Calculated properties

free-standing (001) slab of polar orthorhombic (Pca21) HfO<sub>2</sub> with 6 cation layers, P along [001], 1×2 supercell, 2 each of OH⁻ on the (+) polar surface and H⁺ on the (−) polar surface, Hf-site doping with 2 Sc plus 1 O vacancy per 52 Å² supercell, Sc in cation layer 1 counted from the (+) surface by r2SCAN+rVV10 (remark: not checked against measurements) → solution energy (taking up bixbyite Sc2O3 and giving off monoclinic HfO2) 0.042 eV per Sc